Simulation summary

K4PbO4 in No. 2 / r2SCAN / root-mean-square displacement of oxygen atoms along a at 298 K: 0.138 angstrom / root mean square displacement (RMSD) of O along the crystallographic b axis at 298 K: 0.138 angstrom / rms displacement of O along c at 298 K: 0.142 angstrom
CaMnP2O7 in P-1 / r2SCAN+U / root-mean-square displacement of calcium atoms along a at 298 K: 0.098 angstrom / root mean square displacement (RMSD) of Ca along the crystallographic b axis at 298 K: 0.110 angstrom / rms displacement of Ca along c at 298 K: 0.086 angstrom / root-mean-square displacement of manganese atoms along a at 298 K: 0.081 angstrom / root mean square displacement (RMSD) of Mn along the crystallographic b axis at 298 K: 0.086 angstrom / rms displacement of Mn along c at 298 K: 0.090 angstrom
BaCr2As2 in I4/mmm / r2SCAN / rms displacement of Ba along c at 298 K: 0.105 angstrom / rms displacement of Ba perpendicular to c at 298 K: 0.103 angstrom / rms displacement of Cr along c at 298 K: 0.097 angstrom / rms displacement of Cr perpendicular to c at 298 K: 0.097 angstrom / rms displacement of As along c at 298 K: 0.104 angstrom / rms displacement of As perpendicular to c at 298 K: 0.093 angstrom
In2S3 in No. 148 / r2SCAN / rms displacement of In along c at 298 K: 0.114 angstrom / rms displacement of In perpendicular to c at 298 K: 0.098 angstrom / rms displacement of S along c at 298 K: 0.108 angstrom / rms displacement of S perpendicular to c at 298 K: 0.095 angstrom